SrPd2P2 (space group I4/mmm), (100) surface, 8.4 Å thick layer; DFT-r2SCAN (remark: doubtful); DOS within ~0.2 eV of E_F: 0.399 states/eV per atom
NiRu (space group P4/mmm), (110) surface, 10.9 Å film; vdW-DF-cx; DOS within ~0.2 eV of E_F: 1.528 states/eV per atom
NiH, (001) film, about 11 Å thick, with Co for the outermost Ni; DFT-PBEsol; DOS within ~0.2 eV of E_F: 0.727 states/eV per atom; spin polarization P close to the Fermi level: -55.19 %; highest spin magnetic moment among all atomic sites: 1.347 Bohr magnetons
PdNi (space group R-3m), (10-10) surface, 4.6 Å thick layer; PW91; DOS within ~0.2 eV of E_F: 1.601 states/eV per atom; spin polarization P close to the Fermi level: -76.75 %; highest spin magnetic moment among all atomic sites: 0.926 Bohr magnetons
Laves phase Mg2Cu3Si, (10-10) surface, 4.3 Å thick layer; DFT-r2SCAN (remark: doubtful); DOS within ~0.2 eV of E_F: 0.441 states/eV per atom
NiSe (space group P4/nmm), freestanding sheet, layer count 1; PBE+D3(BJ) (remark: doubtful); DOS within ~0.2 eV of E_F: 1.905 states/eV per atom
TaMo3Se8 (space group Cm), freestanding sheet, 2-layer-thick film; r2SCAN+D3(BJ); DOS within ~0.2 eV of E_F: 0.355 states/eV per atom
PdAu (space group R-3m); LDA+SOC; DOS within ~0.2 eV of E_F: 0.647 states/eV per atom; mean carrier speed at the Fermi energy: 5.003 10⁵ m/s